Relaxed structures from a DFT study of these cases:
- (1,3-cyclohexadiene)(p-cymene)ruthenium adsorbed on a full inhibitor layer of bis(dimethylamino)dimethylsilane (bound by SiMe2(NMe2)2 → SiC4H12N* + C2H6N*; 1.1 per nm²) on bare TiN(100)
- the reaction Ru(cymene)(chd) → Ru(cymene)* + chd* (Ru(cymene)(chd) = (1,3-cyclohexadiene)(p-cymene)ruthenium) at a full inhibitor layer of bis(dimethylamino)dimethylsilane (bound by SiMe2(NMe2)2 → SiC4H12N* + C2H6N*; 1.1 per nm²) on bare TiN(100)
- the reaction [C2H6N]* + Ru(cymene)(chd) → [C2H6N]Ru(cymene)* + chd (Ru(cymene)(chd) = (1,3-cyclohexadiene)(p-cymene)ruthenium) at a full inhibitor layer of bis(dimethylamino)dimethylsilane (bound by SiMe2(NMe2)2 → SiC4H12N* + C2H6N*; 1.1 per nm²) on bare TiN(100)
- the reaction Ru(cymene)(chd) → Ru(chd)* + cymene* (Ru(cymene)(chd) = (1,3-cyclohexadiene)(p-cymene)ruthenium) at a full inhibitor layer of bis(dimethylamino)dimethylsilane (bound by SiMe2(NMe2)2 → SiC4H12N* + C2H6N*; 1.1 per nm²) on bare TiN(100)
- (1,3-cyclohexadiene)(p-cymene)ruthenium adsorbed on a full inhibitor layer of bis(dimethylamino)dimethylsilane (bound by SiMe2(NMe2)2 → SiC4H12N* + C2H6N*; 1.1 per nm²), less one molecule per cell, on bare TiN(100)
- the reaction Ru(cymene)(chd) → Ru(cymene)* + chd* (Ru(cymene)(chd) = (1,3-cyclohexadiene)(p-cymene)ruthenium) at a full inhibitor layer of bis(dimethylamino)dimethylsilane (bound by SiMe2(NMe2)2 → SiC4H12N* + C2H6N*; 1.1 per nm²), less one molecule per cell, on bare TiN(100)
- the reaction Ru(cymene)(chd) → Ru(chd)* + cymene* (Ru(cymene)(chd) = (1,3-cyclohexadiene)(p-cymene)ruthenium) at a full inhibitor layer of bis(dimethylamino)dimethylsilane (bound by SiMe2(NMe2)2 → SiC4H12N* + C2H6N*; 1.1 per nm²), less one molecule per cell, on bare TiN(100)
- the reaction [C2H6N]* + Ru(cymene)(chd) → [C2H6N]Ru(cymene)* + chd (Ru(cymene)(chd) = (1,3-cyclohexadiene)(p-cymene)ruthenium) at a full inhibitor layer of bis(dimethylamino)dimethylsilane (bound by SiMe2(NMe2)2 → SiC4H12N* + C2H6N*; 1.1 per nm²), less one molecule per cell, on bare TiN(100)

They can include metastable forms and reference structures, such as a clean host or a free molecule. Learned potentials proposed many of the starting structures, and made any amorphous part.

A slab (C28H58N84RuSi2Ti80), relaxed in r2SCAN+rVV10 with the first 80 atoms held:
253
Lattice="13.3585 0 0 0 13.3585 0 0 0 30" pbc="T T F"
N 0 0 6
N 6.679 0 6
Ti 4.676 0.668 6
Ti 11.355 0.668 6
N 2.672 1.336 6
N 9.351 1.336 6
Ti 0.668 2.004 6
Ti 7.347 2.004 6
N 5.343 2.672 6
N 12.023 2.672 6
Ti 3.34 3.34 6
Ti 10.019 3.34 6
N 1.336 4.008 6
N 8.015 4.008 6
Ti 6.011 4.676 6
Ti 12.691 4.676 6
N 4.008 5.343 6
N 10.687 5.343 6
Ti 2.004 6.011 6
Ti 8.683 6.011 6
N 0 6.679 6
N 6.679 6.679 6
Ti 4.676 7.347 6
Ti 11.355 7.347 6
N 2.672 8.015 6
N 9.351 8.015 6
Ti 0.668 8.683 6
Ti 7.347 8.683 6
N 5.343 9.351 6
N 12.023 9.351 6
Ti 3.34 10.019 6
Ti 10.019 10.019 6
N 1.336 10.687 6
N 8.015 10.687 6
Ti 6.011 11.355 6
Ti 12.691 11.355 6
N 4.008 12.023 6
N 10.687 12.023 6
Ti 2.004 12.691 6
Ti 8.683 12.691 6
Ti 0 0 8.112
Ti 6.679 0 8.112
N 4.676 0.668 8.112
N 11.355 0.668 8.112
Ti 2.672 1.336 8.112
Ti 9.351 1.336 8.112
N 0.668 2.004 8.112
N 7.347 2.004 8.112
Ti 5.343 2.672 8.112
Ti 12.023 2.672 8.112
N 3.34 3.34 8.112
N 10.019 3.34 8.112
Ti 1.336 4.008 8.112
Ti 8.015 4.008 8.112
N 6.011 4.676 8.112
N 12.691 4.676 8.112
Ti 4.008 5.343 8.112
Ti 10.687 5.343 8.112
N 2.004 6.011 8.112
N 8.683 6.011 8.112
Ti 0 6.679 8.112
Ti 6.679 6.679 8.112
N 4.676 7.347 8.112
N 11.355 7.347 8.112
Ti 2.672 8.015 8.112
Ti 9.351 8.015 8.112
N 0.668 8.683 8.112
N 7.347 8.683 8.112
Ti 5.343 9.351 8.112
Ti 12.023 9.351 8.112
N 3.34 10.019 8.112
N 10.019 10.019 8.112
Ti 1.336 10.687 8.112
Ti 8.015 10.687 8.112
N 6.011 11.355 8.112
N 12.691 11.355 8.112
Ti 4.008 12.023 8.112
Ti 10.687 12.023 8.112
N 2.004 12.691 8.112
N 8.683 12.691 8.112
Ti 4.694 0.662 10.237
Ti 11.39 0.657 10.207
N 2.677 1.332 10.238
N 9.361 1.338 10.236
Ti 0.659 1.974 10.216
Ti 7.328 1.992 10.228
N 5.341 2.668 10.23
N 12.023 2.674 10.236
Ti 3.346 3.326 10.223
Ti 10.023 3.355 10.228
N 1.33 4.001 10.24
N 8.012 4.008 10.23
Ti 6.003 4.668 10.221
Ti 12.671 4.697 10.242
N 4.005 5.349 10.238
N 10.685 5.345 10.238
Ti 1.997 6.016 10.226
Ti 8.709 6.017 10.227
N -0.001 6.679 10.23
N 6.679 6.678 10.236
Ti 11.356 7.332 10.214
Ti 4.678 7.371 10.2
N 2.67 8.018 10.232
N 9.343 8.019 10.237
Ti 0.653 8.673 10.224
Ti 7.312 8.698 10.223
N 12.024 9.357 10.239
Ti 3.38 10.011 10.224
Ti 10.027 10.009 10.22
N 1.344 10.682 10.236
N 8.019 10.687 10.234
Ti 6.01 11.35 10.225
Ti 12.701 11.385 10.209
N 4.004 12.025 10.239
N 10.683 12.025 10.238
Ti 1.98 12.704 10.212
Ti 8.665 12.699 10.224
N 6.68 13.353 10.234
N 0.002 0 10.254
N 5.344 9.353 10.257
Ti 2.58 1.361 12.225
Ti 9.365 1.365 12.219
Ti 12.048 2.657 12.226
Ti 5.364 2.771 12.237
Ti 1.345 4.01 12.223
Ti 8.009 4.009 12.213
Ti 3.977 5.349 12.228
Ti 0.099 6.654 12.242
Ti 6.664 6.656 12.22
Ti 2.683 8.036 12.22
Ti 9.268 8.056 12.219
Ti 12.044 9.438 12.219
Ti 1.328 10.686 12.213
Ti 8.019 10.684 12.22
Ti 3.982 11.931 12.223
Ti 10.668 12.035 12.225
Ti 10.628 5.234 12.312
N 4.666 7.325 12.327
N 6.014 11.364 12.334
N 2.02 12.68 12.339
Ti 6.809 13.334 12.299
N 11.349 0.671 12.35
N 0.667 2.011 12.369
N 7.346 2.011 12.365
N 3.334 3.335 12.382
N 10.016 3.321 12.403
N 6.005 4.689 12.398
N 12.694 4.679 12.381
N 2.013 6.016 12.396
N 8.672 6.021 12.363
N 0.665 8.691 12.383
N 7.348 8.679 12.392
N 3.334 10.019 12.366
N 10.021 10.02 12.386
N 12.684 11.345 12.366
N 8.711 12.691 12.39
Ti 5.365 9.331 12.536
Ti 0.001 13.331 12.529
N 4.665 0.664 12.643
N 11.348 7.377 12.688
Si 4.956 0.638 14.353
Si 11.395 7.086 14.387
H 0.524 6.421 14.537
N 5.266 9.242 14.534
N 0.033 13.313 14.52
N 6.627 0.047 14.628
H 5.505 3.124 14.66
N 10.651 5.478 14.667
H 3.172 9.347 14.667
H 7.524 1.956 14.823
H 12.874 1.956 14.792
H 12.445 4.383 14.826
H 0.9 11.421 14.785
H 6.076 11.362 14.837
H 8.676 6.224 14.866
H 7.323 9.066 14.884
H 3.764 11.837 14.882
H 8.611 0.578 15.063
C 4.87 2.344 15.105
H 3.849 2.726 15.082
H 10.967 3.459 15.138
H 1.973 3.738 15.117
H 8.848 4.482 15.102
C 13.143 7.037 15.069
H 0.195 8.049 15.124
H 9.42 8.495 15.093
H 7.801 11.714 15.051
H 2.732 13.246 15.131
C 7.598 0.957 15.247
C 6.784 12.082 15.246
C 3.756 12.874 15.243
C 12.757 0.988 15.292
C 11.462 4.425 15.289
C 9.321 5.456 15.288
C 4.041 9.068 15.27
H 10.944 9.339 15.301
C 0.197 12.105 15.28
H 11.671 0.818 15.439
C 10.463 8.361 15.394
C 6.371 8.858 15.373
H 12.609 11.544 15.417
H 2.558 6.246 15.459
H 6.354 7.777 15.625
H 3.906 8.029 15.619
H 4.972 5.84 16.007
C 1.863 4.25 16.091
H 0.829 4.597 16.126
H 13.121 6.619 16.079
H 5.179 2.287 16.153
C 2.787 5.448 16.163
H 4.019 9.701 16.178
H 7.454 1.011 16.335
H 13.208 1.087 16.294
H 6.361 9.396 16.34
H 6.659 12.141 16.336
H 0.602 12.307 16.286
H 3.996 12.828 16.311
H 11.576 4.584 16.371
H 9.388 5.594 16.376
C 4.172 5.277 16.479
H 10.464 8.081 16.454
H 2.415 2.289 16.877
C 2.135 3.285 17.251
C 4.415 4.397 17.573
H 2.185 8.725 17.551
H 1.227 3.136 17.843
H 0.028 7.89 17.802
H 5.412 4.254 17.977
C 3.225 3.84 18.147
H 4.601 8.689 18.11
H 13.218 5.398 18.151
Ru 3.213 6.002 18.235
C 2.534 8.104 18.369
H 11.694 6.261 18.462
C 3.909 8.086 18.686
C 12.724 6.121 18.803
C 0.111 7.452 18.803
H 3.352 3.31 19.09
C 1.586 7.311 19.087
H 6.463 7.343 19.089
H 11.783 8.597 19.56
C 4.407 7.203 19.677
H 12.675 5.689 19.805
C 12.838 8.435 19.795
H 13.346 9.4 19.772
C 5.872 7.143 19.984
C 2.082 6.464 20.1
H 6.152 6.162 20.37
C 3.473 6.397 20.383
H 1.406 5.811 20.636
H 6.141 7.888 20.737
H 12.904 8.043 20.813
H 3.833 5.69 21.121

A slab (C28H58N84RuSi2Ti80), relaxed in r2SCAN+rVV10 with the first 80 atoms held:
253
Lattice="13.3585 0 0 0 13.3585 0 0 0 30" pbc="T T F"
N 0 0 6
N 6.679 0 6
Ti 4.676 0.668 6
Ti 11.355 0.668 6
N 2.672 1.336 6
N 9.351 1.336 6
Ti 0.668 2.004 6
Ti 7.347 2.004 6
N 5.343 2.672 6
N 12.023 2.672 6
Ti 3.34 3.34 6
Ti 10.019 3.34 6
N 1.336 4.008 6
N 8.015 4.008 6
Ti 6.011 4.676 6
Ti 12.691 4.676 6
N 4.008 5.343 6
N 10.687 5.343 6
Ti 2.004 6.011 6
Ti 8.683 6.011 6
N 0 6.679 6
N 6.679 6.679 6
Ti 4.676 7.347 6
Ti 11.355 7.347 6
N 2.672 8.015 6
N 9.351 8.015 6
Ti 0.668 8.683 6
Ti 7.347 8.683 6
N 5.343 9.351 6
N 12.023 9.351 6
Ti 3.34 10.019 6
Ti 10.019 10.019 6
N 1.336 10.687 6
N 8.015 10.687 6
Ti 6.011 11.355 6
Ti 12.691 11.355 6
N 4.008 12.023 6
N 10.687 12.023 6
Ti 2.004 12.691 6
Ti 8.683 12.691 6
Ti 0 0 8.112
Ti 6.679 0 8.112
N 4.676 0.668 8.112
N 11.355 0.668 8.112
Ti 2.672 1.336 8.112
Ti 9.351 1.336 8.112
N 0.668 2.004 8.112
N 7.347 2.004 8.112
Ti 5.343 2.672 8.112
Ti 12.023 2.672 8.112
N 3.34 3.34 8.112
N 10.019 3.34 8.112
Ti 1.336 4.008 8.112
Ti 8.015 4.008 8.112
N 6.011 4.676 8.112
N 12.691 4.676 8.112
Ti 4.008 5.343 8.112
Ti 10.687 5.343 8.112
N 2.004 6.011 8.112
N 8.683 6.011 8.112
Ti 0 6.679 8.112
Ti 6.679 6.679 8.112
N 4.676 7.347 8.112
N 11.355 7.347 8.112
Ti 2.672 8.015 8.112
Ti 9.351 8.015 8.112
N 0.668 8.683 8.112
N 7.347 8.683 8.112
Ti 5.343 9.351 8.112
Ti 12.023 9.351 8.112
N 3.34 10.019 8.112
N 10.019 10.019 8.112
Ti 1.336 10.687 8.112
Ti 8.015 10.687 8.112
N 6.011 11.355 8.112
N 12.691 11.355 8.112
Ti 4.008 12.023 8.112
Ti 10.687 12.023 8.112
N 2.004 12.691 8.112
N 8.683 12.691 8.112
Ti 4.694 0.662 10.239
Ti 11.389 0.657 10.207
N 2.676 1.332 10.238
N 9.361 1.338 10.236
Ti 0.658 1.974 10.216
Ti 7.328 1.992 10.227
N 5.341 2.669 10.23
N 12.023 2.674 10.236
Ti 3.346 3.326 10.222
Ti 10.023 3.356 10.228
N 1.33 4.001 10.24
N 8.012 4.008 10.23
Ti 6.004 4.668 10.22
Ti 12.671 4.697 10.242
N 4.005 5.349 10.237
N 10.685 5.345 10.239
Ti 1.997 6.016 10.225
Ti 8.709 6.017 10.226
N -0.001 6.679 10.229
N 6.679 6.679 10.236
Ti 11.356 7.332 10.214
Ti 4.678 7.372 10.199
N 2.67 8.019 10.232
N 9.343 8.019 10.237
Ti 0.654 8.673 10.224
Ti 7.312 8.698 10.222
N 12.025 9.358 10.239
Ti 3.38 10.012 10.225
Ti 10.027 10.009 10.219
N 1.344 10.682 10.236
N 8.019 10.687 10.234
Ti 6.009 11.351 10.226
Ti 12.701 11.385 10.21
N 4.004 12.025 10.239
N 10.683 12.026 10.238
Ti 1.981 12.703 10.212
Ti 8.665 12.7 10.224
N 6.679 13.353 10.235
N 0.002 0 10.254
N 5.344 9.354 10.257
Ti 2.58 1.362 12.224
Ti 9.365 1.365 12.219
Ti 12.048 2.657 12.226
Ti 5.362 2.771 12.236
Ti 1.345 4.01 12.222
Ti 8.008 4.008 12.213
Ti 3.978 5.349 12.227
Ti 0.099 6.653 12.242
Ti 6.664 6.656 12.22
Ti 2.683 8.036 12.22
Ti 9.268 8.057 12.218
Ti 12.044 9.439 12.218
Ti 1.328 10.686 12.214
Ti 8.019 10.685 12.22
Ti 3.982 11.931 12.224
Ti 10.668 12.035 12.225
N 11.349 0.672 12.349
Ti 10.627 5.235 12.313
N 4.666 7.326 12.327
N 6.014 11.364 12.335
N 2.019 12.68 12.339
Ti 6.808 13.336 12.3
N 0.667 2.011 12.369
N 7.346 2.011 12.366
N 3.333 3.336 12.381
N 10.016 3.321 12.404
N 6.005 4.689 12.398
N 12.694 4.678 12.381
N 2.013 6.016 12.395
N 8.672 6.021 12.363
N 0.665 8.691 12.382
N 7.349 8.679 12.39
N 3.335 10.018 12.369
N 10.021 10.02 12.386
N 12.685 11.346 12.367
N 8.711 12.692 12.391
Ti 5.367 9.331 12.538
Ti 0 13.331 12.53
N 4.664 0.665 12.642
N 11.348 7.378 12.686
Si 4.949 0.636 14.352
Si 11.403 7.087 14.385
H 0.525 6.391 14.524
N 5.284 9.239 14.535
N 0.029 13.32 14.521
N 6.622 0.052 14.63
H 5.477 3.125 14.67
N 10.651 5.483 14.669
H 3.193 9.363 14.687
H 7.508 1.966 14.826
H 12.886 1.968 14.783
H 12.442 4.382 14.832
H 0.871 11.417 14.794
H 6.083 11.364 14.837
H 8.681 6.241 14.867
H 7.343 9.051 14.869
H 3.765 11.825 14.868
H 8.603 0.594 15.068
C 4.847 2.339 15.111
H 3.823 2.713 15.084
H 8.843 4.5 15.108
C 13.155 7.021 15.055
H 0.221 8.027 15.106
H 9.45 8.521 15.1
H 7.804 11.727 15.062
H 2.728 13.229 15.125
H 10.961 3.466 15.152
H 1.931 3.737 15.186
C 6.784 12.089 15.25
C 3.753 12.86 15.235
C 7.587 0.968 15.251
C 12.761 1.004 15.288
C 11.459 4.431 15.296
C 9.322 5.471 15.29
C 4.064 9.071 15.281
H 10.987 9.341 15.311
C 0.18 12.114 15.288
H 11.674 0.843 15.435
C 10.491 8.369 15.4
C 6.394 8.857 15.37
H 12.585 11.568 15.432
H 2.514 6.25 15.505
H 6.37 7.78 15.636
H 3.922 8.031 15.623
H 4.944 5.859 15.988
H 13.129 6.605 16.066
H 5.151 2.281 16.16
C 1.846 4.251 16.161
H 0.812 4.592 16.226
C 2.766 5.454 16.204
H 4.058 9.698 16.194
H 7.441 1.022 16.338
H 13.212 1.104 16.289
H 6.395 9.408 16.329
H 6.651 12.147 16.34
H 0.592 12.317 16.291
H 3.994 12.808 16.302
H 11.575 4.596 16.377
H 9.391 5.612 16.378
C 4.16 5.293 16.483
H 10.49 8.085 16.458
H 2.436 2.298 16.94
C 2.158 3.293 17.318
H 2.331 8.771 17.542
C 4.438 4.421 17.575
H 0.155 7.948 17.689
H 1.267 3.14 17.935
H 5.447 4.288 17.954
C 3.267 3.859 18.182
H 13.196 5.498 18.237
H 4.728 8.649 18.17
Ru 3.241 6.021 18.257
H 11.716 6.471 18.39
C 2.634 8.142 18.372
C 0.181 7.586 18.721
C 3.999 8.072 18.727
C 12.716 6.304 18.797
H 3.421 3.338 19.125
C 1.637 7.388 19.064
H 6.512 7.254 19.225
H 11.903 8.881 19.328
H 0.144 9.609 19.53
C 12.938 8.679 19.612
C 4.433 7.181 19.74
H 12.591 5.969 19.829
C 2.069 6.522 20.087
C 5.884 7.07 20.097
C 3.45 6.402 20.407
H 6.116 6.079 20.487
H 1.354 5.892 20.601
H 12.95 8.368 20.66
H 6.151 7.803 20.864
H 3.763 5.679 21.151

A slab (C28H58N84RuSi2Ti80), relaxed in r2SCAN+rVV10 with the first 80 atoms held:
253
Lattice="13.3585 0 0 0 13.3585 0 0 0 30" pbc="T T F"
N 0 0 6
N 6.679 0 6
Ti 4.676 0.668 6
Ti 11.355 0.668 6
N 2.672 1.336 6
N 9.351 1.336 6
Ti 0.668 2.004 6
Ti 7.347 2.004 6
N 5.343 2.672 6
N 12.023 2.672 6
Ti 3.34 3.34 6
Ti 10.019 3.34 6
N 1.336 4.008 6
N 8.015 4.008 6
Ti 6.011 4.676 6
Ti 12.691 4.676 6
N 4.008 5.343 6
N 10.687 5.343 6
Ti 2.004 6.011 6
Ti 8.683 6.011 6
N 0 6.679 6
N 6.679 6.679 6
Ti 4.676 7.347 6
Ti 11.355 7.347 6
N 2.672 8.015 6
N 9.351 8.015 6
Ti 0.668 8.683 6
Ti 7.347 8.683 6
N 5.343 9.351 6
N 12.023 9.351 6
Ti 3.34 10.019 6
Ti 10.019 10.019 6
N 1.336 10.687 6
N 8.015 10.687 6
Ti 6.011 11.355 6
Ti 12.691 11.355 6
N 4.008 12.023 6
N 10.687 12.023 6
Ti 2.004 12.691 6
Ti 8.683 12.691 6
Ti 0 0 8.112
Ti 6.679 0 8.112
N 4.676 0.668 8.112
N 11.355 0.668 8.112
Ti 2.672 1.336 8.112
Ti 9.351 1.336 8.112
N 0.668 2.004 8.112
N 7.347 2.004 8.112
Ti 5.343 2.672 8.112
Ti 12.023 2.672 8.112
N 3.34 3.34 8.112
N 10.019 3.34 8.112
Ti 1.336 4.008 8.112
Ti 8.015 4.008 8.112
N 6.011 4.676 8.112
N 12.691 4.676 8.112
Ti 4.008 5.343 8.112
Ti 10.687 5.343 8.112
N 2.004 6.011 8.112
N 8.683 6.011 8.112
Ti 0 6.679 8.112
Ti 6.679 6.679 8.112
N 4.676 7.347 8.112
N 11.355 7.347 8.112
Ti 2.672 8.015 8.112
Ti 9.351 8.015 8.112
N 0.668 8.683 8.112
N 7.347 8.683 8.112
Ti 5.343 9.351 8.112
Ti 12.023 9.351 8.112
N 3.34 10.019 8.112
N 10.019 10.019 8.112
Ti 1.336 10.687 8.112
Ti 8.015 10.687 8.112
N 6.011 11.355 8.112
N 12.691 11.355 8.112
Ti 4.008 12.023 8.112
Ti 10.687 12.023 8.112
N 2.004 12.691 8.112
N 8.683 12.691 8.112
Ti 4.691 0.653 10.218
Ti 11.39 0.657 10.209
N 9.365 1.339 10.229
Ti 0.667 1.989 10.22
Ti 7.34 1.989 10.211
N 12.027 2.672 10.235
Ti 3.336 3.337 10.224
Ti 10.034 3.36 10.226
N 8.013 4.01 10.227
Ti 5.985 4.679 10.212
Ti 12.678 4.696 10.232
N 10.691 5.346 10.238
Ti 2.012 5.999 10.214
Ti 8.712 6.02 10.229
N 0.005 6.683 10.228
N 6.682 6.68 10.232
Ti 11.349 7.333 10.217
Ti 4.676 7.371 10.204
N 2.668 8.024 10.231
N 9.34 8.021 10.236
Ti 0.655 8.686 10.218
Ti 7.311 8.698 10.225
N 12.02 9.357 10.232
Ti 3.387 10.025 10.234
Ti 10.022 10.008 10.222
N 1.344 10.682 10.232
N 8.014 10.687 10.235
Ti 6.001 11.354 10.242
Ti 12.696 11.381 10.193
N 4.003 12.029 10.243
N 10.679 12.025 10.231
Ti 1.976 12.691 10.223
Ti 8.659 12.699 10.222
N 6.677 13.355 10.239
N 0 0 10.255
N 2.676 1.323 10.258
N 5.343 2.665 10.253
N 1.33 4.004 10.267
N 4.004 5.348 10.257
N 5.343 9.354 10.266
Ti 9.369 1.368 12.209
Ti 12.051 2.655 12.224
N 3.351 3.272 12.209
Ti 8.022 4.012 12.205
Ti 0.081 6.682 12.22
Ti 6.673 6.652 12.219
Ti 2.675 8.059 12.213
Ti 9.27 8.055 12.226
Ti 12.04 9.434 12.209
Ti 1.32 10.688 12.215
Ti 8.015 10.69 12.224
Ti 10.655 12.03 12.218
Ti 6.813 0.004 12.311
N 11.351 0.669 12.343
Ti 2.558 1.313 12.254
Ti 5.392 2.761 12.261
Ti 1.342 4.031 12.345
Ti 10.638 5.235 12.314
N 1.98 6.08 12.336
N 4.664 7.327 12.332
N 12.671 11.332 12.316
Ti 3.991 11.918 12.259
N 0.653 1.995 12.363
N 7.353 2.023 12.356
N 10.025 3.322 12.4
N 6.031 4.69 12.351
N 12.712 4.681 12.377
Ti 3.967 5.37 12.355
N 8.681 6.019 12.372
N 0.659 8.699 12.369
N 7.354 8.68 12.389
N 3.34 10.014 12.385
N 10.017 10.023 12.385
N 6.018 11.363 12.35
N 1.997 12.685 12.371
N 8.708 12.698 12.388
Ti 13.322 13.316 12.537
Ti 5.386 9.312 12.594
N 4.664 0.688 12.704
N 11.356 7.374 12.691
Ru 3.268 3.717 14.108
Si 4.888 0.406 14.404
Si 11.332 7.11 14.399
H 3.937 11.325 14.465
N 13.153 13.029 14.523
N 6.653 0.12 14.61
N 5.395 9.191 14.586
H 1.245 11.506 14.623
N 10.74 5.435 14.657
H 0.5 6.777 14.682
H 7.161 2.165 14.847
H 8.707 5.977 14.85
H 3.474 6.309 14.766
H 3.309 8.934 14.785
H 6.436 11.409 14.781
H 11.586 1.012 14.938
H 12.654 4.557 14.871
H 6.486 4.944 14.931
H 5.893 6.598 14.945
H 9.15 8.261 14.926
H 7.454 9.454 14.908
H 12.945 10.972 15.003
H 8.092 12.008 15.045
C 3.94 12.275 15.017
H 11.111 12.662 15.003
H 8.499 1.024 15.061
H 11.29 3.449 15.067
H 9.051 4.26 15.087
C 0.306 11.815 15.099
C 11.942 0.019 15.22
C 7.429 1.189 15.248
C 13.026 7.282 15.187
H 13.296 8.341 15.233
H 10.536 9.303 15.226
C 7.027 12.204 15.223
H 2.908 12.591 15.181
C 11.649 4.465 15.275
C 9.419 5.277 15.276
C 10.178 8.272 15.302
C 3.544 5.421 15.397
C 4.222 8.931 15.391
H 4.909 2.691 15.476
H 1.39 5.105 15.484
C 6.552 9.172 15.452
C 4.419 1.721 15.622
H 3.328 1.869 15.626
H 0.628 2.62 15.632
C 6.049 5.716 15.577
C 2.351 4.788 15.874
H 4.281 7.967 15.917
H 6.73 8.184 15.901
H 4.363 12.015 15.993
C 4.755 5.234 16.148
H 13.008 6.889 16.209
H 4.095 9.699 16.17
H 0.521 11.929 16.174
H 7.274 1.192 16.336
H 6.435 9.868 16.299
H 6.858 12.214 16.309
H 12.08 13.353 16.312
H 11.683 4.589 16.365
H 9.466 5.419 16.364
H 6.771 5.959 16.359
H 10.123 8.003 16.362
H 4.677 1.394 16.639
C 0.596 2.359 16.693
H 1.264 1.504 16.831
H 12.941 2.036 16.943
C 2.341 4.101 17.127
H 2.426 10.794 17.205
C 4.71 4.563 17.348
H 0.28 4.325 17.463
C 1.025 3.526 17.59
C 3.507 4.018 17.853
H 5.629 4.432 17.913
C 2.377 10.987 18.288
H 1.394 12.993 18.447
C 2.346 12.475 18.493
H 3.707 9.314 18.627
H 1.447 10.526 18.63
H 5.68 13.058 18.576
H 3.475 0.881 18.742
C 4.771 12.47 18.655
C 3.487 13.159 18.65
H 3.518 3.529 18.819
H 5.789 10.63 18.842
C 4.832 11.138 18.79
C 3.575 10.339 18.982
C 0.998 3.101 19.053
H 1.671 2.26 19.234
H 13.351 2.776 19.33
H 1.288 3.916 19.719
H 3.383 10.264 20.063
